HSE06 predicts that Al₈P₄Sb₃As [R3m, No. 160] ((0001)-plane biaxial strain: -4.5%) (remark: doubtful: it includes the strain energy of another functional's geometry) has an energy relative to the unstrained cell of 57.26 meV/atom.
PBEsol gives MgHgNF [P3m1, No. 156] a density of 6.745 g/cm³, a mean distance to the nearest neighbour of 2.006 Å, a lattice constant a of 3.491 Å, a lattice constant c of 6.014 Å and a mean distance from the Hg site to its first shell of neighbours of 2.046 Å.